Computed values

When the (100) surface of Hf4CN2 in I4/mmm (8.9 Å film) is calculated with DFT (r2SCAN), the electron work function is 2.86 eV.
We ran DFT (PBE) on a 2D form of SnMoS4 and found that its electron work function is 5.89 eV.
When the (100) face of WGeSi in I4mm, #107 (6.6 Å thin film) is calculated with DFT (PBE), the electron work function is 4.85 eV.
When the (100) face of LuZrAu4 in C2/m, #12 (13.3 Å thin film) is calculated with DFT (PBE), the electron work function is 4.84 eV.